Simulation summary

PET-MAD-S 1.6 (machine-learned potential) gives ZrAlB4 in Pmmm (-1% (001) biaxial strain) an energy relative to the unstrained cell of 2.321 meV/atom and a mean in-plane stress, positive in tension of -3.937 GPa.

PET-MAD-S 1.6+D3(BJ) (machine-learned potential) gives Ba2SnPbO6 in Fm-3m (+2% biaxial strain in (001), no Poisson relaxation) an energy relative to the unstrained cell of 11.82 meV/atom and a mean in-plane stress, positive in tension of 6.037 GPa.